Calculated properties

SiBr2I2 adsorbed on Si-terminated hexagonal MoSi2(10-11) by detailed balance with unit sticking on r2SCAN+rVV10//rev-vdW-DF2 (remark: the same calculation in rev-vdW-DF2 missed its lab check on binding energies) -> lg(k$_{des}$/s⁻¹) at T = 200 °C 11.0, lg(k$_{des}$/s⁻¹) at T = 300 °C 12.0, lg(k$_{des}$/s⁻¹) at T = 400 °C 12.8
Al$_{3}$Sc (space group Pm$\bar{3}$m, No. 221), tantalum impurity atoms dissolved, chemical-potential range limited by precipitation of the pure elements or by vacancies forming spontaneously, without other compounds as competing phases by RPBE on r2SCAN geometries (remark: the same calculation in r2SCAN missed its lab check; this route is in doubt) -> Q (V_Al mechanism, equilibrium, Al-rich, from the most stable site) 4.55 eV, equilibrium E$_{a}$ for Al-vacancy-assisted diffusion from the ground-state site, Sc-rich 2.13 eV
splitting of CH$_{3}$OH* into CH$_{3}$* + OH* on the mixed aluminum/cobalt-terminated CoAl(110) surface by optB88-vdW//rev-vdW-DF2 (remark: not checked against measurements) -> reaction energy with each species adsorbed separately -1.18 eV
aqueous half-reaction [Ir(NH3)4(H2O)2]⁴⁺ + e⁻ ⇌ [Ir(NH3)4(H2O)2]³⁺ by LC-ωPBE-D3(BJ)/SMD//B3LYP-D4 with no outer waters and a literature proton hydration energy (remark: the same calculation in ωB97M-V/SMD missed its lab check; the method's mean absolute error on like measurements is 0.44 V) -> standard potential E° vs. SHE 2.82 V